Computed values

orthorhombic Hf3Mn5Zn2 in Amm2 / PET-OMat-S (machine-learned potential) / bulk modulus 113 GPa